PBEsol+D3 predicts that Rb$_2$Mg$_2$AsSb (space group P4mm) has a mean atomic volume of 30 Å^3/atom.
HLE17 gives Sc2TiNbO7 (space group Cm) (remark: doubtful: a missing or small moment may come from starting with too little spin, or none) a computed energy band gap of 0.0 eV.
r²SCAN gives the strontium magnesium mercury nitride SrMgHgN$_2$ (space group I4mm) a directional harmonic mean hole mass ⟨1/m$_h$*⟩⁻¹ of 0.613 m₀.
LAK gives InAl$_4$As$_3$Sb$_2$ (space group Imm2) a directional harmonic mean hole mass ⟨1/m$_h$*⟩⁻¹ of 0.246 m₀.
r²SCAN predicts that intermetallic Sr$_2$PdGa$_3$ (space group Pmm2) has a mean atomic volume of 25 Å^3/atom.
vdW-DF-cx gives BaPdBi2 (space group Cmcm) a near-Fermi-level density of states (DOS, window half-width ≈ 0.2 eV) of 0.356 states/eV per atom.
LDA+SOC predicts that In$_4$Sb$_3$Bi (space group P$\bar{4}$3m) (biaxially strained by +3% in the (001) plane) (remark: without LO-TO splitting) has a highest phonon wavenumber at q = 0 (without LO–TO splitting) of 167 cm^-1.
HSE predicts that intermetallic Sc$_3$OsRuAu (space group I4/mmm) has a bulk modulus K of 145 GPa.